Calculated properties

Crystal, Symmetry, Case, Method, Remark, Result
monoclinic ZrO2, P21/c, "Hf on Zr's site next to a vacancy of O, charge 0, on the O site with 4 Zr at 2.15 to 2.27 Å, atom: Zr with 6 O at 2.05 to 2.26 Å, 2.2 Å from the defect", r²SCAN ΔSCF, "such values missed their lab check, which had only other elements", Zr 3d core-level shift (CLS) referenced to the ideal bulk crystal -0.98 eV; initial-state contribution to the Zr 3d core-level shift relative to the perfect crystal -0.43 eV; screening contribution to the Zr 3d binding-energy shift with respect to the pristine crystal -0.55 eV
a-ZrO₂-coated a-Al₂O₃, -, Zr atom (bonded to 7 O at 1.99 to 2.35 Å; 2.0 Å from the defect's centre; 2.4 Å into the amorphous ZrO2 from the interface) at an O vacancy (charge +2; 4.2 Å into the amorphous ZrO2 from the interface) in a stack, HSE06 ΔSCF, atoms' shifts narrowly missed their lab check; one small model of the interface; includes a wider rearrangement of the stack; atoms move off their sites, EB − ⟨EB⟩ for Zr 3d (average taken inside the amorphous ZrO₂ without the defect) 0.59 eV
zirconium silicate, #141, "oxygen vacancy paired with an yttrium atom occupying a zirconium lattice site, charge +1, atom: Zr with 7 O at 2.07 to 2.40 Å, 2.4 Å from the defect", r²SCAN ΔSCF, "such values missed their lab check, which had only other elements", Zr 3d core-level shift (CLS) referenced to the ideal bulk crystal 0.50 eV; initial-state contribution to the Zr 3d core-level shift relative to the perfect crystal 0.47 eV; screening contribution to the Zr 3d binding-energy shift with respect to the pristine crystal 0.03 eV
HZO, #7, "hydrogen interstitial paired with a tantalum atom occupying a hafnium lattice site, polar orthorhombic phase, Hf and Zr in alternate (001) planes, charge 0, atom: Zr with 7 O at 2.05 to 2.36 Å and 1 H at 2.15 Å, 2.2 Å from the defect", HSE06 ΔSCF on r²SCAN geometries, "such values missed their lab check, which had only other elements", Zr 3d core-level shift (CLS) referenced to the ideal bulk crystal 0.02 eV